an ordered Hf0.4Zr0.6N(001) slab (#139) (11.3 Å thin film) was studied in PET-MAD-S 1.6 (machine-learned potential), where its surface energy equals 1.39 J/m². D019 WCo3 (#194) was studied in PBEsol, where its density of states within about 0.4 eV of the Fermi level equals 0.826 states/eV per atom, its spin polarisation near the Fermi level equals -4.26 % and its largest spin moment on one atom equals 0.319 μB. Within PBEsol+DMFT, CaRuPb2O6 (P21/c) is found to have a largest lasting moment of a d shell in the paramagnet of 1.314 μB and a largest instantaneous moment of a d shell of 2.050 μB. A neutral vacancy on the Be sublattice (VBe) (12-fold site) in Be17Ta2 (#166) (38-site supercell) was studied in PBEsol, where its density of states within about 0.4 eV of the Fermi level equals 0.192 states/eV per atom. Within TASK, Na2Ba2UO2S4 (P-1) is found to have a theoretical widest gap near the Fermi level of 1.718 eV and a theoretical gap between filled and empty levels of 1.718 eV. A neutral vacancy on the Zn sublattice (VZn) (site 2 of 4) in MgCoZn12 (#12) (pure-element reservoirs, 28-atom supercell) was studied in PET-OMat-S (machine-learned potential), where its formation energy equals 0.32 eV. Within SCAN+rVV10, CdHg2C3N6 (#12) (remark: doubtful: the cell and its end members may not have kept one structure) is found to have an energy of mixing from CdCN2 and HgCN2 in the R-3m structure of -0.522 meV/atom. Cu2HgSiS2Te2 (#1) was studied in HSE06, where its theoretical band gap equals 1.10 eV. Ta5Nb2MoC8 (#6) was studied in PET-OMAD-S (machine-learned potential), where its bulk modulus equals 273 GPa. Hg on the In site (HgIn) in BaInCrF6 (#156) (1/6 substitution) was studied in PBEsol (remark: doubtful: the cells may be in different spin or electronic states, so their differences needn't come from the stated change), where its net spin moment of the cell equals 17 μB. InAsS3 (#71) was studied in PBEsol (remark: doubtful: it relaxed to a cell whose proportions differ from the given one's by over 8%), where its volume equals 23.5 Å³ per atom. The (110) surface of LaIr2Al3 (Cmcm) (18.5 Å film) was studied in HSE12 (remark: doubtful: it includes the strain energy of another functional's geometry), where its surface energy equals 1.70 J/m². Within HSE12s, a NiTi(001) slab (#11) (9.3 Å thin film) (remark: doubtful: it includes the strain energy of another functional's geometry) is found to have a surface energy of 1.93 J/m². In4Ga4P3As5 (P3m1) was studied in WC, where its theoretical gap between filled and empty levels equals 0.000 eV. a ScHfCu(110) slab (#107) (4.4 Å thin film) was studied in PBEsol, where its density of states within about 0.2 eV of the Fermi level equals 1.053 states/eV per atom. The (11-20) surface of Nb2V2CN3 (P3m1) (4.3 Å film) was studied in r²SCAN, where its surface energy equals 2.78 J/m².